{"formula": "MgZn6Se5Te2", "sg": "R3m", "case": "neutral Zn vacancy (site 2 of 6), 42-atom cell, from the pure elements", "xc": "HSE", "remark": "doubtful: it includes the strain energy of another functional's geometry", "formation enthalpy [eV]": 2.47}
{"formula": "Cd3Zn2Sc6Si", "sg": "Amm2, No. 38", "xc": "r²SCAN", "average volume per atom [Å³ per atom]": 20.0}
{"formula": "ordered CaGa0.5Al0.5", "sg": "Cmcm, No. 63", "case": "Zn incorporated on the Al sublattice, 1 of 8 replaced", "xc": "r²SCAN", "lattice parameter a [Å]": 9.258, "b-axis lattice constant [Å]": 7.657, "c [Å]": 5.530, "mean dopant-site bond length (CN = 4) [Å]": 2.686, "relative change in mean atomic volume [%]": -0.307}
{"formula": "InAgSO", "sg": "P2/m, No. 10", "xc": "AM05", "remark": "doubtful: it includes the strain energy of another functional's geometry", "formation energy [eV/atom]": -0.55}